## ZrZn₃ (Pm3̄m, cubic), Sc substituting for Zr, 1/8 substitution
r2SCAN+SOC results
substitution energy E_sub: 0.08 eV

## (100) Sc₂Ru₃In surface (Cmmm, orthorhombic), t_film = 4.4 Å
MS-B86bl results
work function Φ: 3.76 eV

## ZrTiTa₂N₄ (Pmm2, orthorhombic), Pb substituting for Ti, 1/4 substitution
PET-MAD-S 1.6 (machine-learned potential) results
substitution energy E_sub: 7.08 eV

## Ge₁₃Si (R3, rhombohedral), neutral Ge vacancy (site 5 of 5), 42-atom supercell, Si-rich conditions
MACE-MPA-0 (machine-learned potential) results
energy of formation: 2.01 eV

## (101̄0) Sc₃GaO surface (P6₃/mmc, hexagonal), t_film = 15.8 Å
r2SCAN+rVV10 results
work function Φ: 4.04 eV

## (100) Sr₃Zn₂Sn₂ surface (Immm, orthorhombic), t_film = 11.4 Å
r²SCAN results
calculated bandgap energy: 0.00 eV

## YFe6Si6 (P6/mmm), (10-11) surface, 7.4 Å film
GGA-PBEsol results
surface energy γ: 2.25 J/m2

## In4S2Se3Te (Pm), sheet, 1 layer
LDA results
remark: doubtful
CBM depth below vacuum: 5.59 eV

## Ga₃AlP₃As (Pmm2, orthorhombic), neutral Al vacancy (next to 2 As and 2 P), relative to the pure elements, supercell of 32 atoms
GGA-PBEsol results
energy of formation: 4.16 eV

## BaCa2Mg (P4/mmm)
r²SCAN results
DOS near EF (about ±0.4 eV): 1.147 states/eV per atom

## FePdAl2 (P4/mmm), (110) surface, 6.2 Å film
r²SCAN results
remark: doubtful
work function Φ: 4.78 eV

## Cu₃GeTe₄ (I4̄2m, tetragonal), neutral He interstitial, 32-atom simulation cell
r²SCAN results
DOS near EF (about ±0.4 eV): 0.414 states/eV per atom

## Cd₈SSeTe₆ (R3m, rhombohedral), neutral S on the Te site (site 4 of 6), relative to the pure elements, supercell of 48 atoms
rev-vdW-DF2 results
remark: doubtful: it includes the strain energy of another functional's geometry
energy of formation: -0.71 eV

## (112̄0) ThCd₂ surface (P6/mmm, hexagonal), t_film = 12.5 Å
GGA-PBEsol results
work function Φ: 3.98 eV

## Mg2GaSbN4 (Pmn21), Na substituting for Mg, 1 in 8
LDA results
total spin magnetic moment of the cell: 0.995 μ_B
maximum local spin moment: 0.271 μ_B

## (112̄0) WCoNi₂Si₅ surface (P3m1, trigonal), t_film = 3.7 Å
EV93 results
DOS near EF (about ±0.2 eV): 0.623 states/eV per atom

## (010) Ca₂GeS₄ surface (Fddd, orthorhombic), t_film = 12.1 Å
r²SCAN results
surface energy γ: 0.64 J/m2

## La₂VIr₄Si₃ (P4̄m2, tetragonal), Ge substituting for Si (5-fold site), 1/9 substitution
OFR2 results
remark: doubtful: it includes the strain energy of another functional's geometry
substitution energy E_sub: 0.59 eV

## (010) alpha-OsP₄ surface, t_film = 14.0 Å
r2SCAN+SOC results
CBM depth below vacuum: 4.95 eV

## HfVS₂Se₂ (Cm, monoclinic), two-dimensional crystal, 1-layer
optPBE-vdW results
magnetic moment: 0.18 μ_B/atom

## chalcopyrite ZnGeP₂, Pd substituting for Zn, 1/8 substitution
r²SCAN results
lattice parameter along the a axis: 5.440 angstrom
lattice constant c: 10.75 angstrom
mean dopant-site bond length (CN = 4): 2.331 angstrom
change in cell volume per atom: -0.125 %

## KMnF₃, (100) thin film, ~9 Å thick, outermost F replaced by Br
GGA-PBEsol results
CBM depth below vacuum: 3.77 eV

## Nb2Rh3Ni3 (Pmmm), neutral Rh-on-Ni antisite (next to 4 Nb, 2 Ni and 6 Rh), 32-atom cell, from the pure elements
HSE results
remark: doubtful: it includes the strain energy of another functional's geometry
energy of formation: -0.48 eV

## ordered Ta₀.₁₂₅Nb₀.₈₇₅ (I4/mmm, tetragonal), neutral Ta vacancy, 32-atom simulation cell
r²SCAN results
DOS near EF (about ±0.4 eV): 1.333 states/eV per atom

## (010) Cd₄ZnS₃Se₂ surface (Cm, monoclinic), t_film = 6.2 Å
HSE results
calculated bandgap energy: 2.64 eV

## (112̄0) MgLaNi₂Si₂ surface (P3̄m1, trigonal), t_film = 4.1 Å
r²SCAN results
work function Φ: 3.62 eV

## Mn₁₁Si₅ (Pm3̄m, cubic), neutral Mn on the Si site (site 3 of 3), 32-atom simulation cell
PBEsol+DMFT results
max. long-lived d moment (PM state): 2.268 μ_B
max. d-shell μ_inst: 2.731 μ_B

## GeSe₂ (I4̄2d, tetragonal), Sn substituting for Ge, 1/10 substitution
optB88-vdW results
remark: doubtful: it includes the strain energy of another functional's geometry
substitution energy E_sub: -0.17 eV

## La2Rh3AuGa4 (P-4m2), neutral La vacancy, 30-atom cell, from the pure elements
GGA-PBEsol results
energy of formation: 3.88 eV

## CaLa₂Zn₃ (P4/mmm, tetragonal), Cd substituting for Zn (next to 4 Ca and 4 La), 1/12 substitution
MACE-MPA-0 (machine-learned potential) results
substitution energy E_sub: -0.11 eV

## InGa₅Se₂S₄ (Cm, monoclinic), Te substituting for Se (site 2 of 2), 1/6 substitution
r2SCAN+D4 results
remark: doubtful: it includes the strain energy of another functional's geometry
substitution energy E_sub: 0.71 eV

## L12 PtNi₃ (Pm3̄m, cubic), Na substituting for Ni, 1/24 substitution
r²SCAN results
substitution energy E_sub: 1.41 eV